Computed values

Ta2Mo (space group P-3m1, no. 164) was studied in MACE-MPA-0 (machine-learned potential), where its frequency of the lowest Γ-point optical mode (negative values denote imaginary frequencies) equals 116.4 cm^-1. Within PBEsol, MgPb4S4Se (space group C2/m, no. 12) is found to have an atomic volume of 24.7 Å^3/atom. Within r2SCAN, the (11-20) surface of NbAu2Ag (space group R3m) (8.7 Å film) is found to have an average nearest-neighbor distance of 2.767 Å, a height difference between the highest and lowest nuclei in the film of 7.207 Å and a smallest interatomic separation of 2.604 Å. Within r2SCAN, a neutral O vacancy (5-fold site) in Ca6RuO8 (space group I4/mmm) (30-atom cell, from the pure elements) (remark: doubtful: the reference from which the result counts may be unsound) is found to have a formation energy E_f of 4.67 eV.